orthorhombic Ba3Zn2Sn7 (Cmmm) by r2SCAN => hyperbolic window width 0.00 eV, average interband dielectric loss factor ε″ over the 800–2500 nm band 42
monoclinic CaPd2In2 (P21/m) by r2SCAN => hyperbolic window width 0.00 eV, average interband dielectric loss factor ε″ over the 800–2500 nm band 28
tetragonal Ti2RhAu (P4/mmm) by r2SCAN => hyperbolic window width 0.00 eV, average interband dielectric loss factor ε″ over the 800–2500 nm band 40
hexagonal GaBi2 (P6/mmm) by r²SCAN+rVV10 => hyperbolic window width 0.00 eV, average interband dielectric loss factor ε″ over the 800–2500 nm band 41
Mg8PdAg2 (C2/m) by r2SCAN => hyperbolic window width 0.00 eV, average interband dielectric loss factor ε″ over the 800–2500 nm band 37
orthorhombic La2Pd8B (Amm2) by r2SCAN => hyperbolic window width 0.00 eV, average interband dielectric loss factor ε″ over the 800–2500 nm band 33
tetragonal CuAl2Se4 (P-42m) by r2SCAN => hyperbolic window width 0.60 eV, average interband dielectric loss factor ε″ over the 800–2500 nm band 2.4
rhombohedral Mg6Ga8Al (R-3) by r2SCAN => hyperbolic window width 0.00 eV, average interband dielectric loss factor ε″ over the 800–2500 nm band 84
tetragonal VNi4Zn3 (P4/mmm) by r2SCAN => hyperbolic window width 0.00 eV, average interband dielectric loss factor ε″ over the 800–2500 nm band 42
CaRhGeSi2 (I4mm) by r2SCAN => hyperbolic window width 0.00 eV, average interband dielectric loss factor ε″ over the 800–2500 nm band 50
monoclinic SrMg11Au (C2/m) by r2SCAN => hyperbolic window width 0.00 eV, average interband dielectric loss factor ε″ over the 800–2500 nm band 55
monoclinic Hf2IrCu (P21/m) by r2SCAN => hyperbolic window width 0.00 eV, average interband dielectric loss factor ε″ over the 800–2500 nm band 43
tetragonal Ba2AgZn (P4/mmm) by r2SCAN => hyperbolic window width 0.00 eV, average interband dielectric loss factor ε″ over the 800–2500 nm band 16
orthorhombic Mg5RhCu (Cmcm) by r2SCAN => hyperbolic window width 0.00 eV, average interband dielectric loss factor ε″ over the 800–2500 nm band 39
CaZn2Ga (Amm2) by r2SCAN => hyperbolic window width 0.00 eV, average interband dielectric loss factor ε″ over the 800–2500 nm band 37
Zr3Mn2Cu (P4/mmm) by r2SCAN => hyperbolic window width 0.00 eV, average interband dielectric loss factor ε″ over the 800–2500 nm band 36
C14 CaMg2 by r2SCAN => hyperbolic window width 0.00 eV, average interband dielectric loss factor ε″ over the 800–2500 nm band 43
tetragonal CaMgAu2Al (I-4m2) by r2SCAN => hyperbolic window width 0.00 eV, average interband dielectric loss factor ε″ over the 800–2500 nm band 36
tetragonal CaY2In (P4/mmm) by r2SCAN => hyperbolic window width 0.00 eV, average interband dielectric loss factor ε″ over the 800–2500 nm band 30
tetragonal SrRhAuGa2 (P4/nmm) by r2SCAN => hyperbolic window width 0.00 eV, average interband dielectric loss factor ε″ over the 800–2500 nm band 33
Sc2MgPd4Ga (P4/mmm) by r2SCAN => hyperbolic window width 0.00 eV, average interband dielectric loss factor ε″ over the 800–2500 nm band 24
tetragonal Ni5SnGe (P4/mmm) by r2SCAN => hyperbolic window width 0.00 eV, average interband dielectric loss factor ε″ over the 800–2500 nm band 62
Hf8C4ON3 (R-3m) by r2SCAN => hyperbolic window width 0.00 eV, average interband dielectric loss factor ε″ over the 800–2500 nm band 21
tetragonal Sr2PdPt3Bi4 (P-4m2) by r²SCAN+rVV10 => hyperbolic window width 0.00 eV, average interband dielectric loss factor ε″ over the 800–2500 nm band 32